Calculated properties

the reaction Ru(CH2CHCHCH2)(PhEt)* → Ru(CH2CHCHCH)(PhEt)* + H* on Ru(0001) precovered with 7.5 NH per nm² (1.59 nm² cell, PhEt: ethylbenzene) was studied in RPBE//rev-vdW-DF2 (remark: the reactant is unbound in this method, so this means little), where its forward activation barrier from the adsorbed reactant equals 0.51 eV.
Within r2SCAN+rVV10//rev-vdW-DF2, the dissociation of adsorbed MoCl$_{4}$ into adsorbed MoCl$_{3}$ and Cl on Mo(321) (remark: the same calculation in rev-vdW-DF2 missed its lab check; it probably has a faster way to split; a reactant or product has no intact minimum; further bonds break past the saddle) is found to have a forward activation barrier from the adsorbed reactant of 0.05 eV and a TS energy vs. gas-phase reactant of -6.16 eV.